DFT results

cubic BaF2, -2% biaxial strain in the (001) plane / PBEsol / density 5.162 g/cm³ / mean distance to the nearest neighbour 2.637 Å / shortest distance from F to its first shell of neighbours 2.637 Å / longest distance from F to its first shell of neighbours 2.637 Å / strain normal to the (001) plane 1.933 %; vs observed: unstrained BaF2 (CaF2 type, Fm-3m): density 4.893 g/cm³